Simulation summary

| crystal | symmetry | theory | extinction ratio of the wire grid at 365 nm [dB] | wire-grid polarizer transmittance at 365 nm [%] |
|---|---|---|---|---|
| HfTaFe4 | P-3m1 | Meep, on r2SCAN | 31.5 | 66 |
| orthorhombic MnFe$_{2}$B$_{4}$ | Immm | Meep, on r2SCAN | 27.5 | 65 |
| Hf7N8 | P-1 | Meep, on r2SCAN | 6.3 | 76 |
| rhombohedral KNd$_{3}$Te$_{4}$ | R$\bar{3}$m | Meep, on r2SCAN+rVV10 | 12.9 | 74 |
| tetragonal BaLaBi | I4/mmm | Meep, on r2SCAN | 24.7 | 66 |
| orthorhombic BaGd$_{2}$O$_{4}$ | Pnma | Meep, on r2SCAN with the gap of HSE06 | 0.0 | 96 |
| tetragonal PdInSn$_{2}$ | P4/mmm | Meep, on r2SCAN+rVV10 | 28.8 | 74 |
| Sc2Pd3Si2 | Pbam | Meep, on r2SCAN | 28.3 | 65 |
| tetragonal MnFeGa$_{2}$ | I4/mmm | Meep, on r2SCAN | 39.1 | 64 |
| monoclinic Gd$_{3}$BiO$_{3}$ | C2/m | Meep, on r2SCAN with the gap of HSE06 | 19.5 | 69 |
| tetragonal Sc$_{5}$GeS$_{4}$ | I4/m | Meep, on r2SCAN | 15.7 | 65 |
| BaV8O16 | P-1 | Meep, on r2SCAN+U with the gap of HSE06 | 1.7 | 91 |